Calculated properties

Task: estimate the GGA-PBE result for cubic Ge4 Hf3 Pt4 Zr1 (P-43m, no. 215) (remark: doubtful: it includes the strain energy of another functional's geometry).
Answer: ΔH_mix relative to ZrPtGe (F-43m) and HfPtGe (F-43m) -0.797 meV atom⁻¹